Within constrained RPA (on r2SCAN's bands without spin), Sr3RuO6 (P2_1/c, No. 14) is found to have a Hund's exchange JH of the frontier d bands from constrained RPA of 0.21 eV, a ratio of the intersite electron-transfer energy cost to the hopping-induced orbital broadening of 3.11, a U/W (cRPA, frontier d bands) of 3.15 and a cRPA Hubbard U for the frontier d bands of 2.6 eV. Within constrained RPA (on r2SCAN's bands without spin), Ba3RuO6 (P2_1/c, No. 14) is found to have a Hund's exchange JH of the frontier d bands from constrained RPA of 0.20 eV, a ratio of the intersite electron-transfer energy cost to the hopping-induced orbital broadening of 3.26, a U/W (cRPA, frontier d bands) of 3.18 and a cRPA Hubbard U for the frontier d bands of 2.5 eV.